Computed values

r2SCAN+U+rVV10 predicts that In4CrCl6 (P4/mnc, tetragonal) has a nearest neighbours (Cr–Cl) of 2.38 Å and a nearest neighbours (In–Cl) of 2.98 Å.

r2SCAN+U predicts that Ba3Mn2PuO9 (P-3m1, trigonal) has a field gradient Vzz (Mn) of 0.39 ×10²¹ V/m², a field gradient's asymmetry (Mn) of 0.00, a quadrupole coupling size (Mn) of 3.09 MHz and a highest NQR line (Mn) of 0.928 MHz.